Calculated properties

monoclinic NaAg<sub>2</sub>OsBr<sub>8</sub> [P2/m, #10]
functional: r2SCAN+rVV10
Fermi-level density of states: 0.29 per eV per atom

Y4RuPd2 [R-3m]
functional: r²SCAN
Fermi-level density of states: 0.51 per eV per atom

trigonal LaY<sub>2</sub>Rh<sub>3</sub> [P-3m1, #164]
functional: r²SCAN
Fermi-level density of states: 0.53 per eV per atom

tetragonal MgCu<sub>4</sub>Al<sub>3</sub> [P4/mmm, #123]
functional: r²SCAN
Fermi-level density of states: 0.22 per eV per atom

BaYbZn2Sn2 [P-3m1]
functional: r²SCAN
Fermi-level density of states: 0.32 per eV per atom

hexagonal ZrTi<sub>5</sub>Ga<sub>3</sub> [P6<sub>3</sub>/mcm, #193]
functional: r²SCAN
Fermi-level density of states: 0.77 per eV per atom

orthorhombic YAg<sub>2</sub>Zn [Cmcm, #63]
functional: r²SCAN
Fermi-level density of states: 0.61 per eV per atom

orthorhombic Ba<sub>4</sub>Zn<sub>3</sub>Si [Pmm2, #25]
functional: r²SCAN
Fermi-level density of states: 0.69 per eV per atom

Ca2Pt3As [R-3m]
functional: r²SCAN
Fermi-level density of states: 0.36 per eV per atom

cubic Ca<sub>3</sub>MgZn [Pm-3m, #221]
functional: r²SCAN
Fermi-level density of states: 0.86 per eV per atom

orthorhombic MgRh<sub>2</sub>B<sub>2</sub> [Fddd, #70]
functional: r²SCAN
Fermi-level density of states: 0.060 per eV per atom

trigonal La<sub>2</sub>Au<sub>12</sub>Si<sub>7</sub> [P-3, #147]
functional: r²SCAN
Fermi-level density of states: 0.27 per eV per atom

Sr3Zn9In2 [Immm]
functional: r²SCAN
Fermi-level density of states: 0.45 per eV per atom

SrPdPtGe2 [P4/nmm]
functional: r²SCAN
Fermi-level density of states: 0.44 per eV per atom

orthorhombic RuCuZnAl [Pmmm, #47]
functional: r²SCAN
Fermi-level density of states: 0.31 per eV per atom

CaRh4As2 [P42/mnm]
functional: r²SCAN
Fermi-level density of states: 0.51 per eV per atom